{"formula": "Ta4Nb3C7", "sg": "R-3m", "case": "-3% biaxial strain in the (0001) plane", "xc": "GGA-PBEsol", "a-axis length [angstrom]": 3.047, "unit-cell parameter c [angstrom]": 55.12, "D_calc [g/cm3]": 12.21, "mean nearest-neighbour (NN) spacing [angstrom]": 2.190, "shortest center-to-vertex distance in the C coordination polyhedron [angstrom]": 2.185, "largest C–ligand distance in the first coordination shell [angstrom]": 2.206}
{"formula": "K2TaNbO6", "sg": "Pmm2", "xc": "GGA-PBE", "a-axis length [angstrom]": 4.012, "b [angstrom]": 8.025, "unit-cell parameter c [angstrom]": 4.106, "D_calc [g/cm3]": 5.627}
{"formula": "YLuO3", "sg": "P6_3/mmc", "case": "uniaxially strained by -2.4% along [0001]", "xc": "GGA-PBEsol", "a-axis length [angstrom]": 3.657, "unit-cell parameter c [angstrom]": 12.31, "D_calc [g/cm3]": 7.264, "mean nearest-neighbour (NN) spacing [angstrom]": 2.164, "shortest center-to-vertex distance in the Lu coordination polyhedron [angstrom]": 2.112, "largest Lu–ligand distance in the first coordination shell [angstrom]": 2.145}
{"formula": "RbKCoO2", "sg": "P2_12_12_1", "xc": "PBE+U", "a-axis length [angstrom]": 5.740, "b [angstrom]": 6.983, "unit-cell parameter c [angstrom]": 10.27}
{"formula": "wurtzite zinc telluride", "case": "uniaxially strained by -1% along [0001]", "xc": "GGA-PBEsol", "a-axis length [angstrom]": 4.288, "unit-cell parameter c [angstrom]": 6.973, "D_calc [g/cm3]": 5.771, "mean nearest-neighbour (NN) spacing [angstrom]": 2.620, "shortest center-to-vertex distance in the Zn coordination polyhedron [angstrom]": 2.620, "largest Zn–ligand distance in the first coordination shell [angstrom]": 2.623, "measured": "unstrained ZnTe (F-43m): density = 5.636 g/cm³ (300 K); unstrained ZnTe (wurtzite, P63mc): a = 4.31, c = 7.09 Å (298 K)"}
{"formula": "hexagonal rhenium diboride", "sg": "P6_3/mmc", "case": "external pressure of 4 GPa", "xc": "r²SCAN", "a-axis length [angstrom]": 2.895, "unit-cell parameter c [angstrom]": 7.452, "D_calc [g/cm3]": 12.76, "mean nearest-neighbour (NN) spacing [angstrom]": 1.951, "shortest center-to-vertex distance in the Re coordination polyhedron [angstrom]": 2.220, "largest Re–ligand distance in the first coordination shell [angstrom]": 2.250, "measured": "ReB2 (hexagonal, P63/mmc) at ambient pressure: a = 2.9, c = 7.478 Å (powder), density = 12.68 g/cm³ (theoretical density from lattice)"}
{"formula": "GaAlN2", "sg": "P3m1", "case": "+1% biaxial strain in the (0001) plane", "xc": "GGA-PBEsol", "a-axis length [angstrom]": 3.179, "unit-cell parameter c [angstrom]": 10.13, "D_calc [g/cm3]": 4.670, "mean nearest-neighbour (NN) spacing [angstrom]": 1.919, "shortest center-to-vertex distance in the Ga coordination polyhedron [angstrom]": 1.941, "largest Ga–ligand distance in the first coordination shell [angstrom]": 1.967}
{"formula": "BST50", "sg": "Cm", "case": "-1% biaxial strain parallel to (001)", "xc": "GGA-PBEsol", "a-axis length [angstrom]": 5.523, "b [angstrom]": 5.514, "unit-cell parameter c [angstrom]": 7.981, "D_calc [g/cm3]": 5.694, "mean nearest-neighbour (NN) spacing [angstrom]": 2.066, "shortest center-to-vertex distance in the Sr coordination polyhedron [angstrom]": 2.676}